Simulation summary

formula	functional	remark	result
ZrSSe/MoSTe van der Waals heterostructure	HSE06 with r2SCAN's spin-orbit shift	unreliable, as it has next to no gap	theoretical bandgap of the bottom layer 1.490 eV; theoretical bandgap of the top layer 1.376 eV
cubic LaS(100) deposited on rhombohedral Bi2Se3(0001)	r2SCAN+rVV10	this method failed a lab check: work of separation	work per unit area to separate the interface into two free surfaces 1.11 J m-2
AuCu/Ge(100) contact	r2SCAN with HSE06 band edges	this method failed its lab check	n-type Schottky barrier 0.63 eV; p-type Schottky barrier 0.03 eV
La0.8Sc0.2O1.5/4H-SiC interface	r2SCAN with hybrid band edges	a learned potential made the glass	valence band offset (barrier for holes) 1.91 eV
ZrO2 with a crystalline Zr3V metal gate	r2SCAN	a learned potential made the glass; this method failed its lab check	metal gate effective work function 3.626 eV
ZrO2(001) (baddeleyite type)–Ir(111) interface	r2SCAN+rVV10	this method failed a lab check: a work of adhesion's change between two substrates	reversible work per unit area to separate the interface into two free surfaces 1.45 J m-2; W_ad (capped at 2γ_metal) 1.45 J m-2; Young contact angle θ_Y 120 degrees
Pmmn Cu3Sn(001) on Pm-3m ScAl3(100)	r2SCAN+rVV10	-	work per unit area to separate the interface into two free surfaces 2.23 J m-2; shortest interatomic distance across the interface 2.40 Å; work function difference (film minus the substrate) 0.97 eV
hexagonal Hf(0001) deposited on trigonal BaZnO2(0001)	r2SCAN+rVV10	-	shortest interatomic distance across the interface 2.04 Å; dipole-induced potential shift at the interface 2.19 eV